{"formula": "LaScAl2O6", "sg": "P4/mmm", "case": "on the lattice of LaLuAl2O6", "xc": "GGA-PBEsol", "computed band gap [eV]": 1.92}
{"formula": "ordered Ba0.5Ca0.5FeO3", "sg": "P4/mmm, No. 123", "case": "spins alternating (001) planes", "xc": "GGA-PBEsol", "computed band gap [eV]": 0.00}
{"formula": "Ag2NiSn", "sg": "Pm", "case": "+1.2% biaxial strain in the (001) plane", "xc": "GGA-PBE", "computed band gap [eV]": 0.00}
{"formula": "Ga2AlP3", "sg": "I-4m2, No. 119", "case": "-1.5% biaxial strain in the (001) plane", "xc": "HSE06@PBE", "computed band gap [eV]": 2.13}
{"formula": "Si6C5Ge", "sg": "Cm, No. 8", "case": "+4.5% shear strain between [100] and [010]", "xc": "PBE+D3", "computed band gap [eV]": 0.00}
{"formula": "TiCu", "sg": "R-3m", "xc": "r²SCAN+rVV10", "computed band gap [eV]": 0.00}
{"formula": "VMoN2", "sg": "P-3m1", "xc": "revPBE", "computed band gap [eV]": 0.00}
{"formula": "Tl2TaNbS5O", "sg": "Pmmm", "xc": "PW91", "computed band gap [eV]": 0.00}
{"formula": "LaLiO2", "sg": "P3m1, No. 156", "xc": "DFT-LDA", "computed band gap [eV]": 1.85}
{"formula": "HfOsSi", "sg": "P-62m, No. 189", "case": "-2.4% uniaxial strain along [11-20]", "xc": "GGA-PBEsol", "computed band gap [eV]": 0.00}
{"formula": "In4YAs3N8", "sg": "P3m1", "xc": "HSE06 hybrid DFT", "computed band gap [eV]": 0.00}
{"formula": "α-aluminium fluoride", "sg": "R-3c, No. 167", "case": "on the lattice of GaF3", "expt.": "unstrained AlF3 (R-3c): band gap 11.0 eV (approximate value)", "xc": "HSE06@PBE", "computed band gap [eV]": 9.86}
{"formula": "W3Ge2Si4", "sg": "Cm, No. 8", "case": "at 8 GPa", "xc": "r2SCAN meta-GGA", "computed band gap [eV]": 0.00}
{"formula": "ordered Sn0.5Si0.5O2", "sg": "P21/c, No. 14", "case": "+1.2% biaxial strain in the (001) plane", "xc": "r2SCAN meta-GGA", "computed band gap [eV]": 2.79}
{"formula": "Ca4ZnO5", "sg": "I4/mmm", "case": "+3% uniaxial strain along [001], other dimensions held", "xc": "GGA-PBE", "computed band gap [eV]": 2.23}
{"formula": "TaVNbCN2", "sg": "Amm2, No. 38", "xc": "r2SCAN meta-GGA", "computed band gap [eV]": 0.00}
{"formula": "ordered ZrS1.5Se0.5", "sg": "P3m1, No. 156", "case": "on the lattice of Mo2S3Se", "xc": "optB88-vdW", "computed band gap [eV]": 0.00}
{"formula": "Zr3Si3N8", "sg": "C2", "xc": "HSE06@PBE", "computed band gap [eV]": 2.82}
{"formula": "CdMnS2", "sg": "Cm, No. 8", "expt.": "Mn0.5Cd0.5S (alloy): optical gap 2.24 eV (powder, direct-gap plot, (αhν)^2, diffuse reflectance Tauc plot)", "xc": "HSE06 hybrid DFT", "computed band gap [eV]": 2.89}
{"formula": "Zr10AlPb6Sn", "sg": "P-31m, No. 162", "xc": "TPSS", "computed band gap [eV]": 0.00}
{"formula": "MoSeTe", "sg": "P-3m1, No. 164", "case": "-1.2% biaxial strain in the (0001) plane", "xc": "GGA-PBEsol", "computed band gap [eV]": 0.34}
{"formula": "Y2ScGaN4", "sg": "P2/m", "xc": "GGA-PBEsol", "computed band gap [eV]": 0.42}
{"formula": "ordered Hg0.5Zn0.5S0.5Se0.5", "sg": "P3m1, No. 156", "xc": "PBE0", "computed band gap [eV]": 1.36}
{"formula": "RuAl3", "sg": "P42/mnm, No. 136", "case": "on the lattice of RuIn3", "xc": "HSE06@PBE", "computed band gap [eV]": 0.83}